HfZrNi2InBi (R3m) (temperature: 300) was studied in Boltzmann equation in PET-MAD, on a structure that the potential relaxed and DFT didn't, where its mean lattice thermal conductivity κL at 300 K (BTE, machine learning potential) equals 8.44 W m-1 K-1, its phonon thermal conductivity in the direction of highest conductivity at 300 K from Boltzmann transport calculations with an ML potential equals 8.65 W m-1 K-1, its lowest directional lattice thermal conductivity at 300 K from the Boltzmann transport equation with a machine-learning interatomic potential equals 8.01 W m-1 K-1, its κL,max/κL,min at 300 K (MLIP, BTE) equals 1.08, its average isotopically pure lattice thermal conductivity at 300 K (BTE, machine-learning potential) equals 8.52 W m-1 K-1 and its mean relative phonon linewidth at 300 K (BTE, machine-learning potential) equals 0.80 %.